underdense amorphous InGaZnO$_4$ of density 5.53 g/cm³, O atom (bonded to 1 In, 1 Ga and 1 Zn; 3.65 Å from the defect) at an O vacancy (charge +2; the missing O was bonded to 1 Ga and 2 Zn; nearest metals Zn at 2.3 Å, Ga at 2.3 Å, Ga at 3.0 Å, Zn at 3.2 Å and Ga at 3.8 Å) by r2SCAN meta-GGA (remark: such values missed their lab check; a learned potential made the glass; includes a lasting rearrangement of the glass) => oxygen-17 quadrupolar coupling C_Q 3.83 MHz, asymmetry parameter η of the electric field gradient tensor 0.12
amorphous multicomponent oxide with In, Ga and Zn cations in a mole ratio of 3:1:2, O atom (bonded to 2 In and 2 Zn at 2.04 to 2.15 Å), defect-free, quenched sample 6 by r2SCAN with semicore states (remark: such values missed their lab check; a learned potential made the glass) => oxygen-17 quadrupolar coupling C_Q 2.71 MHz